F-covered α-cristobalite SiO2(101), 4.9 F per nm², ligand transfer F* + GaCl3 → Cl* + GaFCl2, which hands Cl to a top Si atom (originally bonded to 3 O and 1 F), 1.63 nm² cell by HSE06-D3(BJ)//r2SCAN+rVV10 (remark: not checked against measurements) → E_ads before reaction (negative = bound) -0.53 eV, energy of reaction between the separated reactants and the separated products 0.84 eV, energy of reaction from the isolated reactants to the adsorbed products, without desorption 0.22 eV, E_des of the gaseous product 0.62 eV
nonpolar o-phase (Pbcn) HfO2 (101) film with 8 layers of metal ions and vacuum on both sides, indexed on a 4.9 × 5.7 × 5.2 Å cell, with 2 H2O taken up on each face per 41 Å² cell by r2SCAN+rVV10 (remark: not checked against measurements) → mean cation q_Bader (cation layer 1 from the surface, two-face average) 2.64 e, mean cation q_Bader (cation layer 2 from the surface, two-face average) 2.69 e, mean cation q_Bader (cation layer 3 from the surface, two-face average) 2.67 e, mean cation q_Bader (cation layer 4 from the surface, two-face average) 2.67 e